DFT-PBEsol predicts that antifluorite Rh2As has an average DOS within approximately ±0.4 eV of the Fermi level of 0.388 states/eV per atom.
rev-vdW-DF2 predicts that a nanosheet of orthorhombic GeS (No. 62) (3L) has a ⟨dNN⟩ of 2.443 Å, an out-of-plane distance between the outermost atoms of 13.19 Å and an average layer spacing d_avg of 5.283 Å.
DFT-PBEsol gives TiSiN2O (No. 9) (remark: doubtful) a hole conductivity effective mass (directional harmonic mean) of 2.187 m_0 and a largest normal-mode wavenumber at the simulation cell's Brillouin-zone center of 949.2 1/cm.
HSE06@PBE predicts that a nanosheet of BiSbI6 (No. 146) (3L) has an electron affinity (EA) of 3.7 eV.
DFT-PBEsol gives In3PAsSb (11-20) (No. 156) (6.5 Å thick layer) an IP of 4.9 eV.
DFT (LDA) predicts that a sheet of TiTe2 (R3m) (1 layer) has an IP of 5.5 eV.
WC predicts that Hf2ZrCN2 (0 1 0) (No. 44) (6.9 Å thick layer) (remark: doubtful: it includes the strain energy of another functional's geometry) has a surface energy σ of 1.9 J/m².
HSE06@PBE gives cubic AlAs (1 1 0) (12.2 Å thick layer) a calculated lowest direct bandgap of 2.305 eV. In the lab, bulk AlAs (zincblende, F-43m) shows a smallest direct gap of 2.95 eV (300 K).
DFT-r2SCAN predicts that NaCuSe (1 0 0) (No. 129) (8.1 Å thick layer) has an electron affinity (EA) of 2.8 eV.
PET-OMat-S (machine-learned potential) gives Ag_Mg in Cs2Mg2Br3I3 (No. 187) (1/6 substitution) a substitution energy of 3.3 eV.
SevenNet-l3i5 (machine-learned potential) predicts that TiMoSi2 (1 0 0) (No. 31) (7.9 Å thick layer) has a surface energy σ of 1.6 J/m².
DFT-PBE gives the (110) surface of CoNiSi (F-43m) (7.6 Å film) a magnetic moment per atom of 0.3 μB per atom.
vdW-DF-C09 gives the (100) surface of GeSiO4 (P-421m) (6.5 Å film) an electron affinity (EA) of 5.6 eV.
PBE+D3(BJ) gives Pt2STe2Se (P3m1) an average DOS within approximately ±0.4 eV of the Fermi level of 0.302 states/eV per atom and an excess enthalpy over a mechanical mixture of P3m1 Pt2SSe3 and P3m1 Pt2STe3 of -8.348 meV/atom.
DFT-PBEsol gives neutral Ir_Al in Ir3Al (No. 221) (32-atom simulation cell, Ir-rich chemical potentials) a formation energy E_f of -0.7 eV.
DFT-PBEsol predicts that a (101) film of ZnGa2S4 (about 9 Å thick (on the ordered crystal's own axes)) has an a of 5.183 Å and a unit cell dimension b of 11.86 Å.
DFT-PBEsol predicts that a neutral F interstitial in MgZnO2 (P-6m2) (32-atom cell, from the pure elements) has a formation energy E_f of -0.5 eV.
DFT-PBEsol predicts that TiNbC2 (No. 123) has a bulk modulus B0 of 296 GPa.
RPBE gives TaNbCN (11-20) (No. 160) (9.4 Å thick layer) an average DOS within approximately ±0.2 eV of the Fermi level of 0.450 states/eV per atom.
DFT-r2SCAN gives Al4PSbAs2 (No. 6) a largest normal-mode wavenumber at the simulation cell's Brillouin-zone center of 405.0 1/cm and an excess enthalpy over a mechanical mixture of Pmm2 Al4PAs3 and Pmm2 Al4PSb3 of 19.76 meV/atom.
DFT-PBEsol gives Ti_V (4-fold site) in AlVC2 (No. 156) (1/8 substitution) an average DOS within approximately ±0.4 eV of the Fermi level of 0.316 states/eV per atom.
DFT-PBEsol predicts that In2GaAl2P5 (11-20) (No. 160) (8.0 Å thick layer) has an electron affinity (EA) of 4.2 eV.
HSE06@PBE gives a nanosheet of AuHO2 (No. 31) (5L) (remark: doubtful) an IP of 7.5 eV.
PBE+D3(BJ) predicts that a sheet of gamma-GaSe (R3m) (1 layer) has a ⟨dNN⟩ of 2.469 Å, an out-of-plane distance between the outermost atoms of 4.835 Å and an a of 3.776 Å.
DFT-PBE predicts that Fe_Sc in ScBiO3 (No. 161) (1/6 substitution) has an a of 5.759 Å, a unit cell dimension c of 14.55 Å, a mean distance between the dopant and its 6 nearest neighbours of 2.098 Å and a per-atom volume change ΔV/V0 of -1.293 %.
DFT-HSE06 predicts that neutral S_i in Zn4Se2STe (No. 6) (32-atom host supercell) has a calculated largest spacing between adjacent energy levels near the Fermi level of 2.202 eV and a calculated electronic gap between occupied and empty levels of 2.202 eV.
DFT-r2SCAN gives Cu substituting for Ni in YNi2Si2 (I4/mmm) (25% Cu) an average DOS within approximately ±0.4 eV of the Fermi level of 0.470 states/eV per atom.
DFT-r2SCAN predicts that Fe_W in a sheet of VWS2Se2 (25% Fe doping) (remark: doubtful) has an average DOS within approximately ±0.4 eV of the Fermi level of 0.287 states/eV per atom.
DFT-PBEsol predicts that TiTaO4 (No. 31) has a volumetric mass density of 7.306 g/cc, a ⟨dNN⟩ of 1.969 Å, an a of 2.967 Å, a unit cell dimension b of 9.487 Å, a unit cell dimension c of 4.729 Å and an average bond length from Ta to its 6 closest atoms of 2.022 Å.
DFT-HSE06 predicts that the (110) surface of rutile TiO2 (P42/mnm) (9.6 Å film) has a calculated lowest direct bandgap of 2.977 eV. In the lab, bulk TiO2 (rutile, P42/mnm) shows a smallest direct gap of 3.2 eV.
DFT (LDA) gives GaAl2P3 (11-20) (No. 156) (3.8 Å thick layer) a calculated band gap of 2.0 eV.
PBE+D3(BJ) gives the (10-10) surface of LiI (P63mc) (7.9 Å film) an electron affinity (EA) of 2.1 eV. In the lab, LiI (Fm-3m) shows an electron affinity of 1.4 eV.